When Li4ZrTiO6 (P2/c) is calculated with r2SCAN meta-GGA, the density is 3.90 g/cm³, the energy above competing phases is 15 meV/atom and the cohesive energy is 5.71 eV/atom.
When monoclinic Ru2ClF5 (C2) is calculated with r2SCAN+rVV10, the spin polarisation of a current along its best direction is 0.0 %, the largest altermagnetic splitting is 0.00 eV, the mean altermagnetic splitting is 0.000 eV and the lead of the best altermagnetic order over the best other is -17.3 meV per magnetic atom.
We ran DFT (PBE) on orthorhombic Fe2CoB (Pnma) and found that its net magnetic moment is 1.3 μB/atom.
When Cs4PdBr2 (I-42d) is calculated with HSE06 hybrid DFT, the theoretical band gap is 1.7 eV.
When P2Br2Cl5 (R3) is calculated with r2SCAN+D4, the volume is 31 Å³/atom.
When trigonal AgScTi2Te6 (P-31m) is calculated with PBEsol, at 300 K with vibrations, the volume at 300 K with vibrations by PBEsol is 26.15 Å³ per atom.
When rhombohedral Dy3Mg6Ge5 (R-3m) is calculated with r2SCAN meta-GGA, the volume is 22 Å³/atom.
When orthorhombic Tl2NiCoCl6 (Pmma) is calculated with r2SCAN+U, the formation energy is -1.1 eV/atom.